Computed values

## Ru(chd)(CO)3 adsorbed on Al-terminated RuAl(100), chd: 1,3-cyclohexadiene
optB88-vdW//rev-vdW-DF2 results
remark: the same calculation in rev-vdW-DF2 missed its lab check on binding energies; an adsorbed state has a lower form, perhaps behind a barrier
free energy of adsorption with harmonic vibrational contributions at 200 °C and 10 Pa: 0.10 eV
free energy of adsorption with harmonic vibrational contributions at 300 °C and 10 Pa: 0.42 eV
free energy of adsorption with harmonic vibrational contributions at 400 °C and 10 Pa: 0.73 eV

## SiH3F/NbSi2(10-12) (Si-terminated)
detailed balance with unit sticking on r²SCAN+rVV10//rev-vdW-DF2 results
remark: the same calculation in rev-vdW-DF2 missed its lab check on binding energies; some starts fell apart, so it may be short-lived
log10 of the rate constant for desorption in s⁻¹ at 200 °C: 5.5
log10 of the rate constant for desorption in s⁻¹ at 300 °C: 7.4
log10 of the rate constant for desorption in s⁻¹ at 400 °C: 8.8

## gas-phase DEA reaction MoO2HCl + e⁻ → Mo(O)HCl + O⁻
B2GP-PLYP-D3(BJ)//ωB97X-D3(BJ) results
remark: not checked against measurements
0 K thermochemical threshold energy: 5.22 eV

## one N atom replacing one O atom in amorphous In-Ga-Zn oxide (In:Ga:Zn atomic ratio 3:1:2), at an O position whose bonds to In were 2.10, 2.18, 2.21 and 2.27 Å long before the defect was created
DFT (r2SCAN) results
remark: a learned potential made the glass; not checked against measurements, and a related check on crystals missed; one site in one model
energy change on filling the oxygen vacancy from ½N2 (charge 0 before and -1 after, Fermi level at the conduction band edge, negative if favourable): 0.43 eV
energy change on filling the oxygen vacancy from ½N2 (charge +2 before and -1 after, Fermi level at the conduction band edge, negative if favourable): 1.26 eV

## t-ZrO2 (001) slab in vacuum (P42/nmc, 2 cation layers), orientation given for a 3.6 × 3.6 × 5.2 Å bulk cell, top and bottom each with 2 × (O exchanged for 2 F) per 26 Å²
r²SCAN+rVV10 results
remark: not checked against measurements; the film left that phase as it relaxed, and what it became depends on the search
excess energy normalised to surface area, averaged over both sides, taking the crystal and free HF and H2O at 0 K as zero: -1.356 J m⁻²
E − E_ref (ref.: bulk monoclinic P21/c with isolated HF and H2O at 0 K): -1032.8 meV per cation
total-energy change per oxygen atom of the bare film replaced by 2 F, with uptake of HF and release of H2O (exothermic if negative): -2.325 eV
absolute electrostatic potential energy difference between the vacuum regions on either side of the slab: 0.00 eV

## aqueous Si–Si oxidation with HO2⁻ as the oxidant at the SiHF-Si edge unit of a Si(100) cluster model (ten-atom Si cage, dangling bonds saturated with hydrogen), stepwise oxidative pathway, 1 M etchant, 3 added explicit waters
LC-ωPBE-D3(BJ)/SMD//B3LYP-D4 results
remark: this method missed its lab check
Gibbs free energy barrier at 25 °C (largest rise from the reactants or any preceding minimum): 47.2 kJ mol⁻¹
log10 of the pseudo-first-order Eyring rate constant per bond in s⁻¹ at 25 °C and 1 mol/L etchant: 4.5

## Ge-site-doped SiGe (F-43m) with 2.2×10²⁰ In atoms per cm³ (0.926% of that sublattice), periodically doped ordered alloy, neutral impurities, r2SCAN cell parameters from before doping, excluding SOC
LAK on r²SCAN geometries results
remark: not checked against measurements
ΔEV on doping (host-core aligned): 0.070 eV
fraction of spectral weight preserved at the valence band edge: 91 %
proportion of the VBM wavefunction residing on In: 3.1 %
ΔEC on doping (host-core aligned): 0.017 eV
remaining spectral weight at the bottom of the conduction band: 99 %
percentage contribution of indium to the conduction band minimum (CBM): 0.3 %

## NiSi (nickel monosilicide) (Pnma, orthorhombic), vacancy-mediated migration of silver, Ni-substitutional, in a pair with V_Ni, axes chosen so that c > a > b
PBEsol on r²SCAN geometries results
remark: not checked against measurements; an upper bound; activation energies built on it missed their lab check
migration energy along [010]: 2.63 eV
upper-bound activation energy for migration in three dimensions: 2.67 eV
maximum saddle-point energy of the dopant-moving jumps, with the lowest dopant–vacancy pair as zero: 1.22 eV